Computed values

Sr₂Zn₂InGa₅ (C2) by PET-OMat-S (machine-learned potential) → compression modulus 42 GPa
SrFe₂O₆ (P3̄1m) by PBEsol (remark: not the ground state) → net spin moment 0.67 μ_B/atom
Pt5S4 (P21/c) by HSE06 → electronic DOS in a window of about ±0.4 eV centered on the Fermi energy 0.234 states/eV per atom
TaFe4Al3 (P4/mmm), neutral Ta-on-Al antisite (next to 5 Al, 8 Fe and 1 Ta), 32-atom cell, from the pure elements by r2SCAN+rVV10 (remark: doubtful: it includes the strain energy of another functional's geometry) → defect formation enthalpy ΔHf -0.46 eV
(100) Cs₃Rb₂I₅ surface (C2/m), 7.6 Å film by PBEsol → VBM depth below vacuum 4.71 eV
CuAgSb₂S₄ (Pmn2₁) by PET-MAD-S 1.6 (machine-learned potential) → enthalpy of formation -0.30 eV atom⁻¹
α-TiAu by r2SCAN+SOC → enthalpy of formation -0.51 eV atom⁻¹
Zn₃CdGa₂N₂O₄ (P1) by PBEsol → average volume per atom 12.3 Å³/atom
BaAu₄As₂, slab cut parallel to the (100) plane, about 12 Å thick (on the ordered crystal's own axes), with Ag for the outermost Au by HSE06 → work function 3.15 eV
Bi₂WO₆ (P4₂/mnm), neutral vacant Bi site (Va_{Bi}), 36-atom cell, from the pure elements by r²SCAN (remark: doubtful) → defect formation enthalpy ΔHf 4.54 eV
thortveitite-type In₂Ge₂O₇ (C2/m) by GW (G0W0 from HSE06) → computed max. energy gap near EF 4.544 eV, computed electronic gap between occupied and empty levels 4.544 eV; vs measured: band gap 4.43 eV
ZrWCoSi₂ (I4̄m2) by PBEsol → electronic DOS in a window of about ±0.4 eV centered on the Fermi energy 0.867 states/eV per atom, spin polarization ratio near the Fermi energy -19.41 %, maximum local spin moment 0.865 μ_B